SnCdPbTe3 (space group P3m1), neutral Pb self-interstitial (Pb_i), supercell of 24 atoms | rev-vdW-DF2 | DOS within ~0.4 eV of EF 0.256 states/eV per atom
Zn2MgO3 (space group R3), neutral O vacancy (V_O) (site 1 of 4), 24-atom supercell, referenced to the pure elements | GGA-PBEsol | formation energy 3.85 eV
Li2Si (space group R-3m), Zn-on-Li substitution (Zn_Li) (11-fold site), substitution level 1/16 | PET-MAD-S 1.6 (machine-learned potential) | energy of substitution 0.46 eV
BiLi3 (space group P63/mmc), (0001)-oriented surface, 4.2 Å thick layer | GGA-PBEsol | average nearest-neighbor distance 2.670 Å | slab thickness d between the centres of the outermost atoms 2.590 Å | minimum nearest-neighbour distance 2.590 Å
WS2 (space group P63/mmc), sheet, 2 layers | PET-MAD-S 1.6+D3(BJ) (machine-learned potential) | energy of cleavage 0.51 J/m2
Cu2Ni (space group Immm), (010)-oriented surface, 3.6 Å thick layer | GGA-PBEsol | E_vac − EF 4.82 eV
BaGe3 (space group P63/mmc), (10-11)-oriented surface, 7.7 Å thick layer | GGA-PBE (remark: doubtful: it includes the strain energy of another functional's geometry) | surface energy γ 0.39 J/m2
NbTaP4 (space group Cm), (010)-oriented surface, 9.7 Å thick layer | revTPSS | E_vac − EF 4.42 eV